Calculated properties

When ordered Cs0.5Na0.5VCl4 in R-3 is calculated with HSE06 hybrid DFT, the highest V on-site moment magnitude within atom-centered spheres is 1.66 Bohr magnetons.
We ran HSE06 hybrid DFT on MoF5 in C2/m and found that its highest Mo on-site moment magnitude within atom-centered spheres is 0.49 Bohr magnetons.